Computed values

We ran RPBE//rev-vdW-DF2 on the reaction Hf(CH3NCH2)(N(CH3)2)2(Cp)* → Hf(N(CH3)2)2(Cp)* + CH3NCH2* on Si-terminated HfSi(210) (axes b < c < a) (remark: no saddle was found on the path) and found that its energy barrier of the proposed pathway from the adsorbed reactant is 0.11 eV.
When the gas-phase abstraction Nb(CH3O)5 + NH2 → Nb(CH3O)4(HCHO) + NH3 is calculated with ωB97X-D3(BJ), the ΔS of reaction at 1 bar and 298 K is 7.4 J/(mol K) and the ZPE contribution to the enthalpy of reaction is 1.2 kJ mol⁻¹.
We ran rev-vdW-DF2 on the reaction SiHOC(CH3)(CHC(CH3)(O))* → acac* + SiH* on Pt(111) (acac: acetylacetonate) (remark: this method missed its lab check) and found that its forward activation barrier from the adsorbed reactant is 0.96 eV.
We ran rev-vdW-DF2//r2SCAN+rVV10 on Ta(NMe2)5 adsorbed on fluorinated bixbyite In2O3(111), with 3.4 bridging F per nm² (coverage 0.56 per nm², intact) (remark: not checked against measurements; a bond of the surface opens) and found that its adsorption energy, negative when adsorption is favourable is -1.46 eV.